{"formula": "Y2Ni9Be8", "sg": "R-3m, No. 166", "xc": "r²SCAN", "net magnetic moment μ [μ_B/atom]": 0.00}